First-principles data

| crystal | system | functional | remark | D_0 [eV] |
|---|---|---|---|---|
| the gas-phase dissociation guan → (CH3)2NC(N)NCH(CH3)2 + iPr | parent molecule: the neutral radical of the N,N'-diisopropyl-2-dimethylamidoguanidinato ligand | r²SCAN-D4//ωB97X-D3(BJ) | not checked against measurements | 2.74 |